At the r2SCAN meta-GGA level, Zr2MgS4 (space group Fd-3m) shows a volume of 21.6 Å³ per atom.

At the r2SCAN meta-GGA level, LuRb2CsF6 (space group Pc) shows a calculated band-gap energy of 6.03 eV.

According to r2SCAN meta-GGA, CuZrH3 (space group Cmcm) has a highest Γ-point phonon frequency without LO–TO splitting of 1339 1/cm, a lowest optical phonon frequency of 128 1/cm and an in-phase vibration frequency of H and its periodic replicas of 1018 1/cm.

According to HSE06 hybrid DFT, La2S3 (space group Pnma) has a calculated minimum direct band gap of 1.73 eV. In experiments on La2S3 (γ, Th3P4-defect structure, I-43d), the optical gap is 2.8 eV.